Calculated properties

With RPBE, we obtain for adsorbed OCH3 on bare Cu(111) (coverage 1.14 per nm², intact) a shortest bond from adsorbate O to surface Cu of 2.07 Å.